Calculated properties

According to PET-MAD-S 1.6+D3(BJ) (machine-learned potential), a (0 0 1)-oriented surface of alpha-strontium disilicide (film thickness 8.2 Å) has a γ_surf of 0.99 J m⁻². According to DFT-r2SCAN, a (11-20)-oriented surface of Cd2SeTe (P3m1, trigonal) (film thickness 8.9 Å) (remark: doubtful: it includes the strain energy of another functional's geometry) has a γ_surf of 0.24 J m⁻². According to DFT-PBE, a (1 0 0)-oriented surface of F4MgZn (Cmmm, orthorhombic) (film thickness 6.7 Å) has a γ_surf of 0.41 J m⁻². At the revPBE level, a (1 0 0)-oriented surface of AuPd (P4/nmm, tetragonal) (film thickness 5.7 Å) (remark: doubtful: it includes the strain energy of another functional's geometry) shows a γ_surf of 0.96 J m⁻². According to DFT-PBEsol, a (1 0 0)-oriented surface of zinc sulfate (I-4, tetragonal) (film thickness 10.0 Å) (remark: doubtful: it includes the strain energy of another functional's geometry) has a γ_surf of 0.38 J m⁻². According to DFT-PBE, the (001) surface of FeB-type MnB (Pnma) (4.1 Å film) (remark: doubtful) has a γ_surf of 2.98 J m⁻². According to DFT-PBE, a (11-20)-oriented surface of HfN2W (P-6m2, hexagonal) (film thickness 5.9 Å) has a γ_surf of 1.58 J m⁻². According to PET-OMAD-S (machine-learned potential), a (1 0 0)-oriented surface of HfMoN2 (Pnnm, orthorhombic) (film thickness 7.5 Å) has a γ_surf of 2.09 J m⁻².